{"compound": "Ga5Al3Te3Se5", "space_group": "P3m1, #156", "method": "HSE06+D3(BJ)", "theoretical largest gap near EF [eV]": 1.236, "theoretical electronic gap between occupied and empty levels [eV]": 1.236}
{"compound": "SrAu2AgZn2", "space_group": "P-3m1, #164", "system": "(10-10) face, slab thickness = 3.9 Å", "method": "PBEsol", "remark": "doubtful", "density of electronic states g(E) within roughly 0.2 eV on either side of the Fermi level [states/eV per atom]": 0.270}
{"compound": "Cu2GeS2Te", "space_group": "Imm2, #44", "method": "PBEsol+U", "harmonic mean of the directional hole effective masses [m0]": 0.238}
{"compound": "Li2FeAlO4", "space_group": "Pmn21, #31", "method": "LDA", "theoretical largest gap near EF [eV]": 1.342, "theoretical electronic gap between occupied and empty levels [eV]": 1.342}
{"compound": "Zn2SeTe", "space_group": "Pmm2, #25", "method": "r²SCAN", "lattice parameter a [Å]": 4.171, "length of lattice vector b [Å]": 12.54, "c-axis length [Å]": 5.863}
{"compound": "RuCu4Al5", "space_group": "Cm", "method": "r²SCAN", "density of electronic states g(E) within roughly 0.4 eV on either side of the Fermi level [states/eV per atom]": 0.306}
{"compound": "TaMo3Se8", "space_group": "Pmm2", "system": "Cl substituting for Se (site 3 of 4), 1 in 16", "method": "HSEsol", "density of electronic states g(E) within roughly 0.4 eV on either side of the Fermi level [states/eV per atom]": 0.259}
{"compound": "Fe3Ge", "space_group": "Pm-3m, #221", "system": "Re_{Ge}, 1-in-8 replacement", "method": "PET-OMat-S (machine-learned potential)", "substitution energy E_sub [eV]": 1.06}
{"compound": "Co8AlB3", "space_group": "P422, #89", "method": "OFR2", "total magnetic moment per atom [Bohr magnetons per atom]": 0.77}
{"compound": "PbSe", "space_group": "P63/mmc, #194", "system": "(11-20) face, slab thickness = 8.4 Å", "experiment": "PbSe (Fm-3m): electron affinity = 4.2 eV", "method": "r²SCAN", "EA [eV]": 3.61}
{"compound": "SrAuP", "space_group": "I-4m2, #119", "method": "MACE-MPA-0 (machine-learned potential)", "formation energy from the elements [eV/atom]": -0.80}
{"compound": "ZnAl2Se2S2", "space_group": "P-42m, #111", "method": "PBEsol", "C33 [GPa]": 72.69, "C44 [GPa]": 38.12, "max. Γ phonon freq. (computed cell) [1/cm]": 474.1, "Poisson's ratio from the Hill-averaged bulk and shear moduli": 0.264, "isotropic aggregate VP [km s⁻¹]": 4.955, "polycrystalline shear wave velocity [km s⁻¹]": 2.808}